Calculated properties

The band of the bend of OH bonded to Si (mixed with the Si-O stretch of OH bonded to Si; motion of the slab's own bonds; 2 modes per cell) at the reacting site before the step O-H* + HfCp(NMe2)3 → O-Hf(C5H5)(NMe2)2* + HNMe2 on OH-terminated α-cristobalite SiO2(101) with 4.9 single Si-OH groups per nm² (slab model with a cell area of 1.6 nm²) was studied in rev-vdW-DF2 (remark: such values missed their lab check in r2SCAN+rVV10), where its harmonic wavenumber (intensity-weighted mean) equals 976 cm-1.